crystal & case & method & remark & result \\
\hline
a regular O atom (as a self-trapping site) near the interface of amorphous HfO2 on amorphous In3GaZn2O8 & 1.3 Å into the amorphous In3GaZn2O8 from interface 1, at a site bonded to 1 Hf + 2 In & HISS & one site in one model; a metastable level in HSE06; the glass itself may hold the carrier; the same calculation in HSE06 missed its lab check & (+2/+1) charge transition level above the VBM of amorphous In$_3$GaZn$_2$O$_8$ 0.90 eV; (+1/0) charge transition level above the VBM of amorphous In$_3$GaZn$_2$O$_8$ 0.23 eV \\
O vacancy with extra NH, near the a-Al$_2$O$_3$/a-In$_3$GaZn$_2$O$_8$ interface & in the amorphous In$_3$GaZn$_2$O$_8$, 0.4 Å away from interface 1 & HSE06 & one site in one model; a metastable level; the glass itself may hold the carrier; its depth differs with its charge; this method missed its lab check & (+2/+1) charge transition level above the VBM of amorphous In$_3$GaZn$_2$O$_8$ 2.05 eV \\